Calculations on the (11-20) face of BaOsF6 in R-3m, no. 166 (7.5 Å thick film) with DFT (PBEsol) yield a max. atomic spin moment ms of 1.125 μB. With r2SCAN+rVV10, we obtain for the (101) face of Sr2La4Sn3O2 in I4/mmm, no. 139 (4.8 Å thick film) a computed electronic band gap of 0.00 eV.